Calculated properties

r²SCAN run on SnTe2 (tin ditelluride) (P3m1) finished: magnetization M = 0.00 μ_B/atom
r²SCAN run on Ga1 Rh3 Y2 (R-3m) finished: magnetization M = 0.00 μ_B/atom